neodymium monosulfide (100)/barium zinc oxysulfide (010) interface | r²SCAN+rVV10 with HSE06 band edges (remark: this method failed a lab check: a barrier's change between two metals on one substrate; 4f levels left out) | electron Schottky barrier: 0.0932 eV | hole Schottky barrier: 3.28 eV
molybdenum disilicide (001)/indium phosphide (110) interface | r²SCAN+rVV10 with HSE06 band edges (remark: this method failed a lab check: a barrier's change between two metals on one substrate) | electron Schottky barrier: 0.311 eV | hole Schottky barrier: 1.07 eV
Pb(001) on MgO(001) (rock salt structure) | r²SCAN+rVV10 with HSE06 band edges | electron Schottky barrier: 3.88 eV
palladium silicide in contact with boron arsenide (001) | r²SCAN with HSE06 band edges (remark: this method failed a lab check: a barrier's change between two contacts on one III–V crystal; this method failed a lab check: a barrier's change between two nitrides or other such compounds on Si or Ge) | electron Schottky barrier: 1.54 eV | hole Schottky barrier: 0.221 eV